[DFT (r2SCAN)] Sc6Al2N in Fm-3m (remark: the magnetic order is undecided): magnetization M = 0.09 μ_B/atom
[r²SCAN+rVV10] P6/mmm LaCu2(10-10) on P42/mnm ZnSb2O6(101) (remark: this method failed a lab check: work of separation): W_sep = 3.69 J/m²
[r²SCAN+rVV10] film of Fm-3m RbF(100) on R-3 La4Ti3O12(10-14): W_sep = 0.635 J/m², minimum interfacial distance = 2.02 Å, interfacial dipole energy = -2.04 eV
[r²SCAN+rVV10 with HSE06 band edges] Ta(110)/LaScO3(001) stack: Schottky barrier to the conduction band = 1.86 eV
[DFT (r2SCAN)] Hf2Ta4N3 in P42/mnm, (210) facet: specific surface energy = 2.39 J/m²
[DFT (r2SCAN)] YNi2Si2 in I4/mmm: magnetization M = 0.00 μ_B/atom
[r²SCAN+rVV10] film of P-3m1 PdTe2(0001) on Fm-3m MgO(100): minimum interfacial distance = 3.22 Å, interfacial dipole energy = 0.650 eV
[r²SCAN+rVV10] P63/mmc C(0001) on Pm-3m BaSnO3(100) (remark: this method failed a lab check: work of separation): W_sep = 0.448 J/m²
[r²SCAN+rVV10] film of Fm-3m YSb(100) on Fm-3m TbTe(100): W_sep = 1.30 J/m², minimum interfacial distance = 3.07 Å, work function of YSb minus that of TbTe = 0.732 eV
[r²SCAN+rVV10] Fm-3m NdSb(100) on P42/mnm ZnSb2O6(100): minimum interfacial distance = 2.13 Å, interfacial dipole energy = -2.37 eV
[DFT (r2SCAN)] Pt3In2 in P63/mmc: modulus of elasticity in shear = 64 GPa, Young's modulus = 166 GPa
[r²SCAN+rVV10 with HSE06 band edges] Fm-3m CaS(100)/Fm-3m TbN(100) heterostructure (remark: 4f levels left out): hole barrier from CaS into TbN = -1.61 eV, electron barrier from TbN into CaS = 1.06 eV
[r²SCAN+rVV10] film of P21/m Pt6Si5(001) on P-3m1 MgCl2(0001): minimum interfacial distance = 3.25 Å, interfacial dipole energy = 0.909 eV
[r²SCAN+rVV10] Rh(111)/corundum-type Al2O3(0001) stack: interfacial distance = 2.17 Å
[r²SCAN+rVV10 with HSE06 band edges] Pnma NaMgF3(101)/C2/c BiVO4(010) heterostructure: hole barrier from NaMgF3 into BiVO4 = -2.33 eV, electron barrier from BiVO4 into NaMgF3 = 4.15 eV
[DFT-PBEsol] LaErIr2 in P4/mmm, (103) facet: specific surface energy = 1.35 J/m²
[r²SCAN+rVV10] P4/nmm LaOCl(001) on Pbam PbZrO3(001): W_sep = 0.647 J/m², minimum interfacial distance = 2.77 Å, interfacial dipole energy = -0.322 eV
[r²SCAN+rVV10 with HSE06 band edges] R-3m PtCoO2(11-20)/R-3m CuAlO2(11-20) stack, lattice match 2 (remark: this method failed a lab check: a barrier's change between two metals on one substrate): Schottky barrier to the conduction band = 2.17 eV, Schottky barrier to the valence band = 1.32 eV
[r²SCAN+rVV10] film of P63/mmc Mg(0001) on R-3m PdCoO2(01-12): W_sep = 2.53 J/m², minimum interfacial distance = 1.99 Å, work function of Mg minus that of PdCoO2 = -1.24 eV
[a dielectric-dependent hybrid+SOC] β-Al0.25Ga1.75O3/β-AlGaO3 on β-Al0.75In0.25GaO3(001): electron barrier from β-Al0.25Ga1.75O3 into β-AlGaO3 = 0.719 eV, computed band gap Eg of β-Al0.25Ga1.75O3 = 5.23 eV, computed band gap Eg of β-AlGaO3 = 6.04 eV
[HSE06+SOC] In0.125Ga0.875As/In0.1875Al0.5Ga0.3125As (substrate: In0.125Ga0.875As(001)): electron barrier from In0.125Ga0.875As into In0.1875Al0.5Ga0.3125As = 0.421 eV, hole barrier from In0.125Ga0.875As into In0.1875Al0.5Ga0.3125As = 0.267 eV, computed band gap Eg of In0.125Ga0.875As = 1.05 eV, computed band gap Eg of In0.1875Al0.5Ga0.3125As = 1.74 eV
[r²SCAN+rVV10] Fm-3m Au(111) on Fm-3m NaI(100), fit 2: minimum interfacial distance = 3.10 Å, interfacial dipole energy = 0.986 eV
[r²SCAN+rVV10] film of Im-3m Mo(100) on I-4 Ni3P(100), lattice match 2: W_sep = 5.01 J/m², minimum interfacial distance = 2.39 Å, work function of Mo minus that of Ni3P = -0.703 eV
[DFT (r2SCAN)] HoZrPt in P-62m: theoretical density = 11.08 g/cc, formation energy with respect to competing phases = 59 meV per atom, D(EF) = 0.48 per eV per atom
[r²SCAN+rVV10] film of R-3m Ti8C5(01-12) on Fm-3m SrS(100) (remark: this method failed a lab check: work of separation): W_sep = 0.997 J/m²
[r²SCAN+rVV10] film of P-3m1 CaO2H2(0001) on P21/c Ba2TiO4(010): W_sep = 0.634 J/m², minimum interfacial distance = 1.69 Å, interfacial dipole energy = -0.382 eV
[r²SCAN+rVV10 with HSE06 band edges] P63mc CdS(11-20)/R-3m SrNiF6(10-10) heterostructure: hole barrier from CdS into SrNiF6 = 3.08 eV, electron barrier from SrNiF6 into CdS = 1.44 eV
[r²SCAN with HSE06 band edges] Hf/Ga2AsP(001) interface (remark: this method failed a lab check: a barrier's change between two contacts on one III–V crystal; this method failed a lab check: a barrier's change between two nitrides or other such compounds on Si or Ge): Schottky barrier to the conduction band = 0.800 eV, Schottky barrier to the valence band = 1.01 eV
[r²SCAN+rVV10] film of Pm-3n Mo3Si(100) on Fm-3m CaO(100): minimum interfacial distance = 2.06 Å, interfacial dipole energy = 2.39 eV
[r²SCAN+rVV10 with HSE06 band edges] P6/mmm YCu5(0001) on F-43m GaSb(100), fit 4 (remark: this method failed a lab check: a barrier's change between two metals on one substrate): Schottky barrier to the conduction band = 0.668 eV, Schottky barrier to the valence band = -0.0541 eV
[r²SCAN+rVV10] film of Pm-3m RuAl(110) on P63mc BeO(11-20) (remark: this method failed a lab check: work of separation): W_sep = 0.999 J/m²
[r²SCAN+rVV10] film of P63/mmc Ti(0001) on F-43m GaSb(111)A, lattice match 2 (remark: this method failed a lab check: work of separation): W_sep = 2.80 J/m²